When Cs2YPuS4 (space group P2/m) is calculated with r2SCAN+rVV10, the mean atomic volume is 29.4 A^3/atom. We ran DFT-r2SCAN on MgMn5Se6 (space group No. 12) and found that its mean atomic volume is 20.1 A^3/atom.